BAlN2 (R3m, #160) was studied in r²SCAN+D4 (remark: doubtful), where its direction-averaged hole mass mh (harmonic mean) equals 0.692 m0.